Simulation summary

orthorhombic Cs$_{2}$Mg$_{4}$SSe$_{3}$ (space group Amm2)
functional: GAM
atomic volume: 32.6 A^3/atom

hexagonal CaCu$_{4}$Ni (space group P$\bar{6}$m2)
functional: optPBE-vdW
atomic volume: 15.1 A^3/atom

Ba2Ag (space group I4/mmm)
functional: BLYP
remark: doubtful: it relaxed to a cell whose proportions differ from the given one's by over 8%
atomic volume: 42.6 A^3/atom

triclinic AlO$_{2}$PS$_{2}$ (space group P1)
functional: SevenNet-0 (machine-learned potential)
atomic volume: 19.8 A^3/atom